At the r2SCAN level, a pair of substitutional rhodium (replacing copper) and interstitial oxygen atoms in copper (Cu) (Fm-3m) (supercell of 108 sites, pair distance 2.06 Å, 4 shared host neighbours, O with 5 neighbouring Cu) (remark: not checked against measurements) shows an Eb (positive if bound) of -0.257 eV.
According to r²SCAN+rVV10, one Ni atom on free-standing pristine monolayer GaS (remark: this method missed its lab check) has an adsorption energy at the most stable site, relative to the isolated atom (positive = bound) of 3.86 eV, a transition-state energy for penetration relative to the free atom of -2.08 eV, an adsorption energy at the most stable site relative to bulk Ni, negative if more stable than the bulk of 0.99 eV and a transition-state energy of through-layer migration, bulk nickel as reference of 2.77 eV.
At the rev-vdW-DF2 on r²SCAN+rVV10 geometries level, one Co atom on free-standing monolayer h-BN with a four-atom hole (one B and its three neighbours) (remark: the same calculation in r2SCAN+rVV10 missed its lab check) shows an adsorption energy at the most stable site, relative to the isolated atom (positive = bound) of 3.20 eV and a ΔE_min (ref. adatom on pristine sheet) of -2.65 eV.
At the RPBE on r²SCAN+rVV10 geometries level, one Re atom on free-standing monolayer 1T-PtSe2 with one Se vacancy in the upper face (remark: the same calculation in r2SCAN+rVV10 missed its lab check; a second code binds it more weakly; a lower state that displaces an atom of the sheet isn't counted) shows an adsorption energy at the most stable site, relative to the isolated atom (positive = bound) of 4.04 eV.